the process GaCl2Br(g) + e⁻ → GaClBr(g) + Cl⁺(g) + 2e⁻ was studied in r²SCAN-D4//ωB97X-D3(BJ) (remark: not checked against measurements), where its thermochemical threshold energy at 0 K equals 17.06 eV.
the gas-phase dissociative electron attachment e⁻ + Si(vinyl)Cl3 → Si(vinyl)Cl2⁻ + Cl was studied in ωB97M-V//ωB97X-D3(BJ) (remark: not checked against measurements), where its thermochemical threshold energy at 0 K equals 2.42 eV.
the gas-phase dissociative ionization e⁻ + RuI(CO)4 → Ru(CO)4⁺ + I + 2 e⁻ was studied in ωB97M-V//ωB97X-D3(BJ) (remark: not checked against measurements; far from the other functionals), where its thermochemical threshold energy at 0 K equals 9.08 eV.
Within ωB97M-V//ωB97X-D3(BJ), the gas-phase dissociative electron attachment e⁻ + InMe(iPr) → InMe + iPr⁻ (remark: not checked against measurements) is found to have a thermochemical threshold energy at 0 K of 1.00 eV.
the gas-phase dissociative ionization e⁻ + Sr(OH) → Sr + OH⁺ + 2 e⁻ was studied in CCSD(T)//ωB97X-D3(BJ) (remark: not checked against measurements), where its thermochemical threshold energy at 0 K equals 16.95 eV.
the process NClBr(g) + e⁻ → NBr(g) + Cl⁺(g) + 2e⁻ was studied in ωB97M-V//ωB97X-D3(BJ) (remark: not checked against measurements), where its thermochemical threshold energy at 0 K equals 15.07 eV.
Within CCSD(T)//ωB97X-D3(BJ), the gas-phase ion-pair formation e⁻ + AsH2Br → AsHBr⁺ + H⁻ + e⁻ (remark: not checked against measurements) is found to have a thermochemical threshold energy at 0 K of 10.94 eV.
Within ωB97M-V//ωB97X-D3(BJ), the EI fragmentation GeS + e⁻ → S⁺ + Ge + 2e⁻ in the gas phase (remark: not checked against measurements; an atom's spin-orbit lowering may be too small) is found to have a thermochemical threshold energy at 0 K of 15.95 eV.
the electron-attachment-induced cleavage of vapor-phase SiOCl2 into neutral SiOCl and the atomic chlorine anion was studied in CCSD(T)//ωB97X-D3(BJ) (remark: not checked against measurements), where its thermochemical threshold energy at 0 K equals 0.79 eV.
neutral loss of NO on electron ionization of gaseous Mo(CO)(NO) (products: Mo(CO)⁺ + NO + 2 e⁻) was studied in ωB97M-V//ωB97X-D3(BJ) (remark: not checked against measurements; unsure, as CCSD(T) disagrees; a ground state's spin is unsure), where its thermochemical threshold energy at 0 K equals 8.68 eV.
the gas-phase dissociative ionization e⁻ + GeF(NH2)3 → GeF(NH2)2⁺ + NH2 + 2 e⁻ was studied in PBE0-D3(BJ)//ωB97X-D3(BJ) (remark: not checked against measurements), where its thermochemical threshold energy at 0 K equals 10.78 eV.
Within r²SCAN-D4//ωB97X-D3(BJ), the reaction MoOFCl(g) + e⁻ → MoFCl⁺(g) + O(g) + 2e⁻ (remark: not checked against measurements) is found to have a thermochemical threshold energy at 0 K of 15.48 eV.